First-principles data

## RuMoV in P4/nmm, No. 129, (110)-oriented surface, 8.5 Å thick film
SOGGA results
calculated electronic band gap: 0.00 eV

## W4VTiN6 in Pm, No. 6
HSE06 results
DOS near E_F (about ±0.4 eV): 0.365 states/eV per atom

## MoWSSe3 in P-6m2, No. 187, Mo-site Nb, 1/6 substitution
HSE06 results
remark: doubtful
total spin magnetic moment of the cell: 0.500 μB
highest spin magnetic moment among all atomic sites: 0.164 μB

## Fe3PtPdNi3 in P4mm, Co substituting for Pd, 1 in 4
PBEsol+DMFT results
maximum long-time d-shell magnetic moment in the paramagnetic phase: 2.561 μB
largest instantaneous d-electron local moment: 2.783 μB